First-principles data

According to LC-ωPBE-D3(BJ)/SMD//B3LYP-D4, the aqueous GeHF2-SiH3 + OH⁻ reaction (Ge–Si cleavage, SiGe cluster model) (3 further explicit waters, etchant at 1 mol/L, associative path) (remark: this method missed its lab check; no saddle was found, so a constrained structure stands in for it; in ωB97M-V/SMD it lies below a neighboring minimum, so is no barrier from that side) has a Gibbs free energy of the first transition state (Ge-O bond formation) relative to the separated reactants at 25 °C of 33.5 kJ/mol.
According to PBE0-D3(BJ)/SMD//B3LYP-D4, OH⁻ attack on SiF3-H in water leading to Si–H cleavage (3 further explicit waters, etchant at 1 mol/L, associative path) (remark: this method missed its lab check; no saddle was found, so a constrained structure stands in for it) has a Gibbs free energy of the first transition state (Si-O bond formation and H transfer) relative to the separated reactants at 25 °C of 34.3 kJ/mol.
According to r2SCAN-D4/SMD//B3LYP-D4, the aqueous cleavage of the Si-O bond of Si(CH3)3-OSiH3 (a cluster model of a low-k organosilicate) by HF (3 further explicit waters, etchant at 1 mol/L, associative path) (remark: this method missed its lab check; in ωB97M-V/SMD it lies below a neighboring minimum, so is no barrier from that side) has a Gibbs free energy of the first transition state (Si-F bond formation and 2 H transfers) relative to the separated reactants at 25 °C of 100.8 kJ/mol and a G(TS2) − ΣG(isolated reactants) for Si–O bond breaking with 2 H transfers at 25 °C of 97.6 kJ/mol.
At the ωB97M-V/SMD//B3LYP-D4 level, peracetic acid-mediated oxidation of the Si–H bond of Si(GeH3)(SiH3)(OH)-H (a molecular model of SiGe) in water (3 further explicit waters, etchant at 1 mol/L, multistep oxidation) (remark: this method missed its lab check; in ωB97M-V/SMD it lies below a neighboring minimum, so is no barrier from that side) shows a Gibbs free energy of the first transition state (Si-O bond formation and 2 H transfers) relative to the separated reactants at 25 °C of 68.0 kJ/mol and a ΔG(TS2, 2 H transfers) vs. separated reactants at 25 °C of 69.2 kJ/mol.
At the DLPNO-CCSD(T)/CBS//B3LYP-D4 plus ωB97M-V/SMD solvation level, the aqueous cleavage of the Si-H bond of Si(OSiH3)(SiH3)2-H (a cluster model of silicon's native oxide) by F⁻ (3 further explicit waters, etchant at 1 mol/L, associative path) (remark: this method missed its lab check; no saddle was found, so a constrained structure stands in for it) shows a Gibbs free energy of the first transition state (Si-F bond formation) relative to the separated reactants at 25 °C of 53.0 kJ/mol.
At the PBE0-D3(BJ)/SMD//B3LYP-D4 level, Si-C bond breaking by aqueous F⁻ etchant on SiC or SiCO (both represented by the Si(OH)3-CH2SiH3 cluster) (3 further explicit waters, etchant at 1 mol/L, associative path) (remark: this method missed its lab check; in ωB97M-V/SMD it lies below a neighboring minimum, so is no barrier from that side) shows a Gibbs free energy of the first transition state (Si-F bond formation) relative to the separated reactants at 25 °C of 50.5 kJ/mol.
At the r2SCAN-D4/SMD//B3LYP-D4 level, the aqueous cleavage of the Si-N bond of Si(OH)3-NHSi(CH3)3 (a cluster model of SiCN) by acid hydrolysis with H3O⁺ (3 further explicit waters, etchant at 1 mol/L, associative path) (remark: this method missed its lab check; the vibrations don't confirm a saddle) shows a Gibbs free energy of the first transition state (Si-O bond formation) relative to the separated reactants at 25 °C of 22.8 kJ/mol.
At the PBE0-D3(BJ)/SMD//B3LYP-D4 level, the reaction of water with Si(SiH3)3-Cl (a cluster model for silicon previously etched with a halogen) that breaks the Si-Cl bond in aqueous solution (3 further explicit waters, in pure water, associative path) (remark: this method missed its lab check; no saddle was found, so a constrained structure stands in for it) shows a Gibbs free energy of the first transition state (Si-O bond formation) relative to the separated reactants at 25 °C of 28.2 kJ/mol.
At the ωB97M-V/SMD//B3LYP-D4 level, the aqueous cleavage of the Ge-Ge bond of GeF3-GeH3 (a cluster model of germanium) by F⁻ (3 further explicit waters, etchant at 1 mol/L, associative path) (remark: this method missed its lab check; no saddle was found, so a constrained structure stands in for it; in ωB97M-V/SMD it lies below a neighboring minimum, so is no barrier from that side) shows a Gibbs free energy of the first transition state (Ge-F bond formation) relative to the separated reactants at 25 °C of 32.9 kJ/mol.
According to ωB97M-V/SMD//B3LYP-D4, the aqueous-phase reaction of OH⁻ with SiH(SiH3)F-SiH3 (Si cluster model) that breaks the Si-Si bond (3 further explicit waters, etchant at 1 mol/L, associative path) (remark: this method missed its lab check; in ωB97M-V/SMD it lies below a neighboring minimum, so is no barrier from that side) has a Gibbs free energy of the first transition state (Si-O bond formation and 2 H transfers) relative to the separated reactants at 25 °C of 30.0 kJ/mol and a Gibbs energy ΔG of transition state 3 (hydrogen transfer step) with respect to infinitely separated reactants at 25 °C of -9.4 kJ/mol.
At the PBE0-D3(BJ)/SMD//B3LYP-D4 level, the wet-etch step in which HF in water breaks the Ti-O bond of the TiO2 cluster model Ti(OH)3-OTi(OH)3 (3 further explicit waters, etchant at 1 mol/L, a path on which the metal first binds the new group) (remark: this method missed its lab check; in ωB97M-V/SMD it lies below a neighboring minimum, so is no barrier from that side; includes the metal's uptake of water; the metal may hold too few waters; forms with a further bridge, which can be much lower, were left out) shows a Gibbs free energy of the first transition state (Ti-F bond formation and H transfer) relative to the separated reactants at 25 °C of 13.8 kJ/mol.
At the PBE0-D3(BJ)/SMD//B3LYP-D4 level, H3PO4-assisted hydrolysis of the Si–N bond in the silicon oxynitride cluster model Si(OSiH3)(NH2)2-NHSiH3 in aqueous solution (3 further explicit waters, etchant at 1 mol/L, associative path) (remark: this method missed its lab check; no saddle was found, so a constrained structure stands in for it) shows a Gibbs free energy of the first transition state (Si-O bond formation) relative to the separated reactants at 25 °C of 22.7 kJ/mol.
According to DLPNO-CCSD(T)/CBS//B3LYP-D4 plus ωB97M-V/SMD solvation, the aqueous SiF3-SnH3 + OH⁻ reaction (Si–Sn cleavage, SiGeSn cluster model) (3 further explicit waters, etchant at 1 mol/L, associative path) (remark: this method missed its lab check; no saddle was found, so a constrained structure stands in for it; in ωB97M-V/SMD it lies below a neighboring minimum, so is no barrier from that side) has a Gibbs free energy of the first transition state (Si-O bond formation and H transfer) relative to the separated reactants at 25 °C of 35.7 kJ/mol.
At the ωB97M-V/C-PCM//B3LYP-D4 level, Si-Si bond cleavage in SiH(OSiH3)2-SiH3 (a cluster model of the native oxide on silicon) by HF2⁻ in aqueous solution (3 further explicit waters, etchant at 1 mol/L, associative path) (remark: this method missed its lab check; no saddle was found, so a constrained structure stands in for it) shows a Gibbs free energy of the first transition state (Si-F bond formation and H transfer) relative to the separated reactants at 25 °C of 62.3 kJ/mol and a free energy of the Si–Si cleavage transition state TS2 at 25 °C relative to the reactants at infinite separation of 57.9 kJ/mol.
At the ωB97M-V/C-PCM//B3LYP-D4 level, Ge–S oxidation by H2O2(aq) in GeS2 modeled as the GeH2(OH)-SGeH3 cluster (3 further explicit waters, etchant at 1 mol/L, multistep oxidation) (remark: this method missed its lab check; probably too high, as this functional overestimates saddles with a long O-O bond) shows a Gibbs energy of the first transition state relative to the separated reactants (S-O forms, O-O breaks and 2 H transfers, 25 °C) of 164.4 kJ/mol.
According to DLPNO-CCSD(T)/CBS//B3LYP-D4 plus ωB97M-V/SMD solvation, the aqueous cleavage of the Si-Si bond of SiH2(OH)-SiH2BH3⁻ (a cluster model of boron-doped silicon) by HF (3 further explicit waters, etchant at 1 mol/L, associative path) (remark: this method missed its lab check; in ωB97M-V/SMD it lies below a neighboring minimum, so is no barrier from that side) has a Gibbs free energy of the first transition state (Si-F bond formation and 2 H transfers) relative to the separated reactants at 25 °C of 84.8 kJ/mol.
At the LC-ωPBE-D3(BJ)/SMD//B3LYP-D4 level, the aqueous cleavage of the Si-Si bond of Si(SiH3)2F-SiH3 (a cluster model of silicon) by HF2⁻ (3 further explicit waters, etchant at 1 mol/L, associative path) (remark: this method missed its lab check; no saddle was found, so a constrained structure stands in for it) shows a Gibbs free energy of the first transition state (Si-F bond formation) relative to the separated reactants at 25 °C of 45.3 kJ/mol.
At the ωB97M-V/SMD//B3LYP-D4 level, the reaction of GeF3-H with F⁻ in water that breaks the Ge–H bond (3 further explicit waters, etchant at 1 mol/L, associative path) (remark: this method missed its lab check; no saddle was found, so a constrained structure stands in for it) shows a Gibbs free energy of the first transition state (Ge-O bond formation and H transfer) relative to the separated reactants at 25 °C of 53.0 kJ/mol.
According to ωB97M-V/C-PCM//B3LYP-D4, the aqueous cleavage of the Si-Si bond of Si(OSiH3)3-SiH3 (a cluster model of silicon under its native oxide) by F⁻ (3 further explicit waters, etchant at 1 mol/L, associative path) (remark: this method missed its lab check; in ωB97M-V/SMD it lies below a neighboring minimum, so is no barrier from that side) has a Gibbs free energy of the first transition state (Si-F bond formation) relative to the separated reactants at 25 °C of 37.2 kJ/mol.
At the ωB97M-V/SMD//B3LYP-D4 level, the aqueous cleavage of the Si-C bond of Si(OH)3-CH2SiH3 (a cluster model of SiC or SiCO) by H3PO4 (3 further explicit waters, etchant at 1 mol/L, dissociative path) (remark: this method missed its lab check; in ωB97M-V/SMD it lies below a neighboring minimum, so is no barrier from that side) shows a TS1 Gibbs energy minus the sum of the isolated reactant Gibbs energies (H transfer, T = 25 °C) of 147.2 kJ/mol, a free energy of the second transition state (Si–C bond breaking and hydrogen transfer) relative to the isolated reactants at 25 °C of 135.0 kJ/mol and a Gibbs energy ΔG of transition state 3 (hydrogen transfer step) with respect to infinitely separated reactants at 25 °C of 124.3 kJ/mol.
At the PBE0-D3(BJ)/SMD//B3LYP-D4 level, the cleavage of the Nb–O bond by H2O2 (O–O bond retained) in water for the NbO(OH)2-ONbO(OH)2 cluster model of Nb2O5 (3 further explicit waters, etchant at 1 mol/L, a path on which the metal first binds the new group) (remark: this method missed its lab check; in ωB97M-V/SMD it lies below a neighboring minimum, so is no barrier from that side; includes the metal's uptake of water; the metal may hold too few waters; forms with a further bridge, which can be much lower, were left out) shows a Gibbs free energy of the first transition state (Nb-O bond formation) relative to the separated reactants at 25 °C of 14.7 kJ/mol and a ΔG‡ of TS3 for Nb–O formation with H transfer at 25 °C, measured from the separated reactants of -5.0 kJ/mol.
According to ωB97M-V/C-PCM//B3LYP-D4, the aqueous cleavage of the Si-N bond of Si(NHSiH3)3-NH2 (a cluster model of silicon nitride) by H2SO4 (3 further explicit waters, etchant at 1 mol/L, its parts already together, associative path) (remark: this method missed its lab check; in ωB97M-V/SMD it lies below a neighboring minimum, so is no barrier from that side) has a Gibbs free energy of the first transition state (Si-O bond formation and H transfer) relative to the separated reactants at 25 °C of -21.0 kJ/mol.
At the LC-ωPBE-D3(BJ)/SMD//B3LYP-D4 level, nucleophilic cleavage of the Si–Cl bond in Si(SiH3)3–Cl (a cluster model for Si following a halogen etch) by the F⁻ anion in aqueous media (1 further explicit water, etchant at 1 mol/L, associative path) (remark: this method missed its lab check; no saddle was found, so a constrained structure stands in for it; with so few waters the separated reactants lie too high, so the etchant seems too reactive) shows a Gibbs free energy of the first transition state (Si-F bond formation) relative to the separated reactants at 25 °C of 30.2 kJ/mol and a Gibbs free energy of TS2 (Si–Cl bond cleavage) relative to the separated reactants at 25 °C of -11.4 kJ/mol.
At the r2SCAN-D4/SMD//B3LYP-D4 level, HF2⁻ attack on SiHF2-H in water leading to Si–H cleavage (3 further explicit waters, etchant at 1 mol/L, associative path) (remark: this method missed its lab check; no saddle was found, so a constrained structure stands in for it; in ωB97M-V/SMD it lies below a neighboring minimum, so is no barrier from that side) shows a Gibbs free energy of the first transition state (Si-F bond formation) relative to the separated reactants at 25 °C of 23.4 kJ/mol.
At the r2SCAN-D4/SMD//B3LYP-D4 level, the oxidation of the Si–H bond in the SiGe cluster model Si(GeH3)2(SiH3)–H by H2O2 in aqueous solution (3 further explicit waters, etchant at 1 mol/L, multistep oxidation) (remark: this method missed its lab check; in ωB97M-V/SMD it lies below a neighboring minimum, so is no barrier from that side) shows a Gibbs free energy of the first transition state (Si-O bond formation and 2 H transfers) relative to the separated reactants at 25 °C of 83.7 kJ/mol.
At the ωB97M-V/C-PCM//B3LYP-D4 level, the aqueous oxidation of the Ge-Si bond of Ge(GeH3)2(OH)-SiH3 (a cluster model of SiGe) by peracetic acid (3 further explicit waters, etchant at 1 mol/L, multistep oxidation) (remark: this method missed its lab check; the vibrations don't confirm a saddle) shows a Gibbs free energy of the first transition state (Si-O bond formation) relative to the separated reactants at 25 °C of 79.0 kJ/mol.
At the ωB97M-V/C-PCM//B3LYP-D4 level, the Si(SiH3)3–F + H3PO4 reaction in water (Si–F cleavage, cluster model of Si following a halogen etch) (3 further explicit waters, etchant at 1 mol/L, associative path) (remark: this method missed its lab check; in ωB97M-V/SMD it lies below a neighboring minimum, so is no barrier from that side) shows a Gibbs free energy of the first transition state (Si-O bond formation and H transfer) relative to the separated reactants at 25 °C of 43.2 kJ/mol.
According to ωB97M-V/C-PCM//B3LYP-D4, the aqueous SiF3-OSi(OH)2F + OH⁻ reaction (Si–O cleavage, SiO2 cluster model) (3 further explicit waters, etchant at 1 mol/L, associative path) (remark: this method missed its lab check; the vibrations don't confirm a saddle) has a Gibbs free energy of the first transition state (Si-O bond formation) relative to the separated reactants at 25 °C of -34.6 kJ/mol.
At the PBE0-D3(BJ)/SMD//B3LYP-D4 level, N(CH3)4⁺-assisted Si–O cleavage by aqueous OH⁻ in the SiF3-OSiH3 model of SiO2 (3 further explicit waters, etchant at 1 mol/L, its parts already together, associative path) (remark: this method missed its lab check; no saddle was found, so a constrained structure stands in for it; in ωB97M-V/SMD it lies below a neighboring minimum, so is no barrier from that side) shows a Gibbs free energy of the first transition state (Si-O bond formation and H transfer) relative to the separated reactants at 25 °C of 28.0 kJ/mol.
At the PBE0-D3(BJ)/SMD//B3LYP-D4 level, hydrolysis of the Si–N bond in the silicon nitride cluster model Si(OH)3-N(SiH3)2 by water in aqueous solution (3 further explicit waters, in pure water, associative path) (remark: this method missed its lab check; in ωB97M-V/SMD it lies below a neighboring minimum, so is no barrier from that side) shows a Gibbs free energy of the first transition state (Si-O bond formation and 2 H transfers) relative to the separated reactants at 25 °C of 88.6 kJ/mol.
At the ωB97M-V/C-PCM//B3LYP-D4 level, the aqueous cleavage of the Si-Cl bond of SiH3-Cl by HF2⁻ (3 further explicit waters, etchant at 1 mol/L, associative path) (remark: this method missed its lab check; no saddle was found, so a constrained structure stands in for it) shows a Gibbs free energy of the first transition state (Si-F bond formation) relative to the separated reactants at 25 °C of 28.4 kJ/mol and a Gibbs free energy of TS2 (Si–Cl bond cleavage) relative to the separated reactants at 25 °C of -22.2 kJ/mol.
At the LC-ωPBE-D3(BJ)/SMD//B3LYP-D4 level, the wet-etch step in which H3PO4 in water breaks the Si-O bond of the SiO2 cluster model Si(OSiH3)3-OSiH3 (3 further explicit waters, etchant at 1 mol/L, associative path) (remark: this method missed its lab check; in ωB97M-V/SMD it lies below a neighboring minimum, so is no barrier from that side) shows a Gibbs free energy of the first transition state (Si-O bond formation) relative to the separated reactants at 25 °C of 62.7 kJ/mol and a Gibbs free energy of TS3 (Si-O bond cleavage) relative to the separated reactants at 25 °C of 75.1 kJ/mol.